DFT results

The band of the bend of OH bonded to two Hf (the higher in wavenumber of 2 such; one mode per cell) at the reacting site before the step O-H* + GaEt3 → O-GaEt2* + C2H6 on OH-covered monoclinic HfO2(-111) (2.3 terminal OH nm⁻², 2.3 bridging OH nm⁻²) (lateral cell size 1.3 nm²) was studied in rev-vdW-DF2 (remark: such values missed their lab check in r2SCAN+rVV10), where its harmonic frequency ω equals 1080 cm-1.